Calculated properties

ωB97M-V/SMD//B3LYP-D4 gives the transition state in the aqueous cleavage of the Ti-N bond of TiF3-NH2 (a cluster model of the oxidised surface of a nitride of Ti) by water (3 further explicit waters, in pure water, hydrolysis; at this point: Ti-N breaks) a Wiberg bond index (WBI) for the Ti-N bond to the departing group of 0.07, a charge of the central Ti in Knizia's intrinsic atomic orbital scheme of 1.60 e and an intrinsic atomic orbital (IAO) charge of the departing nitrogen of -0.85 e.
ωB97M-V/SMD//B3LYP-D4 gives the first transition state in the aqueous cleavage of the Ti-N bond of Ti(OH)3-NHTi(OH)3 (a cluster model of the oxidised surface of a nitride of Ti) by Cl⁻ (3 further explicit waters, etchant at 1 mol/L, a path on which the metal first binds the new group; at this point: Ti-Cl forms) a Wiberg bond index (WBI) for the Ti-N bond to the departing group of 0.53 and a forming-bond Ti–Cl Wiberg index of 0.03.
ωB97M-V/SMD//B3LYP-D4 gives the transition state in the aqueous cleavage of the Ti-N bond of Ti(NH2)3-NHTi(NH2)3 (a cluster model of a nitrogen-rich nitride of Ti) by HCl (3 further explicit waters, etchant at 1 mol/L, its parts already together, direct path with no adduct; at this point: Ti-N breaks) a Wiberg bond index (WBI) for the Ti-N bond to the departing group of 0.05, a charge of the central Ti in Knizia's intrinsic atomic orbital scheme of 1.38 e and an intrinsic atomic orbital (IAO) charge of the departing nitrogen of -1.03 e.